Computed values

Crystal  Symmetry  Theory  Calculated band-gap energy [eV]
Zn₈Rh₉Y₂  R3̄m, #166  r²SCAN  0.0
Cd₂CaAs₂  P3̄m1, #164  DD-RSH-CAM with spin-orbit coupling  0.9